HSE06 predicts that an Ag interstitial defect in Bi3SbTe6 in #166 (chemically ordered alloy) has a d_min(Ag–Te), q = +1 of 2.93 Å.